Computed values

With LDA, we obtain for ScSbTe [#129] a mean atomic volume of 24.0 A^3/atom.